First-principles data

With r²SCAN, we obtain for Ge3N4 (P63/m) (β-Si3N4-type structure, in tension along [2-1-10], other stresses relaxed) a length of the most stretched Ge–N bond at 0% tensile strain of 1.849 angstrom, a length of the most stretched Ge–N bond at 1% tensile strain of 1.853 angstrom, a length of the most stretched Ge–N bond at 2.5% tensile strain of 1.861 angstrom, a length of the most stretched Ge–N bond at 5% tensile strain of 1.878 angstrom, a length of the most stretched Ge–N bond at 7.5% tensile strain of 1.900 angstrom and a length of the most stretched Ge–N bond at 10% tensile strain of 1.926 angstrom.